Computed values

Formula & Space group & Case & Functional & Remark & Result \\
\hline
TaVC & P3m1 & - & r2SCAN+rVV10 & - & E_f -0.59 eV atom⁻¹ \\
PdAg3 & I4/mmm & (213) surface & r²SCAN & - & WF 4.38 eV \\
SrIrIn4 & Pmma & - & r2SCAN+rVV10 & - & cell volume per atom 23.8 Å³ per atom \\
Al4GeSb2Te & I-42m & - & r2SCAN+rVV10 & - & E_f -0.23 eV atom⁻¹ \\
(1 0 1)-oriented L10 CoPt surface & P4/mmm & - & RPBE & on (101), next to Pt & activation barrier Ea for dissociating gaseous CH4 on the surface, calculated with the RPBE functional 1.35 eV; RPBE transition-state energy for CH4 dissociation 1.35 eV \\
MnTiSe5 & P21/m & - & r2SCAN+rVV10 & - & maximum local magnetic moment 3.23 μB; magnetic polarization J 0.00 T; energy gain of the FM state over the most stable alternative spin configuration -1 meV per magnetic atom \\
YFe2Si2 & I4/mmm & (116) surface & r²SCAN & - & WF 3.99 eV \\
In7GaAl24P32 & P-43m & - & r2SCANh & - & E_f -0.67 eV atom⁻¹ \\